Calculations on MnPtAu2 (P4/mmm) with DFT-r2SCAN yield an interband ε2 (0.5 eV) of 29, an interband ε2 (0.75 eV) of 45, an interband ε2 (1 eV) of 45, an interband ε2 (1.25 eV) of 43, an interband ε2 (1.5 eV) of 41 and an interband ε2 (2 eV) of 26.
Calculations on the thallium promethium erbium selenide Tl₃PmEr₂Se₆ (C2/m, monoclinic) with r²SCAN+rVV10 yield a hole mass (normal to the ab plane) of 0.16 m_e, a hole mass (along a) of 0.44 m_e and a hole mass (along b) of 0.44 m_e.
Calculations on TiAu₂Zn intermetallic (Fm-3m, cubic) with DFT-r2SCAN yield a colour CIELAB (L*) of 69, a colour CIELAB (a*) of 2, a colour CIELAB (b*) of -7 and a colour CIELAB (C*) of 7.
Calculations on FrCdAuS2 (Cmme) with r²SCAN+rVV10 yield a distance to the next valence band of 0.14 eV.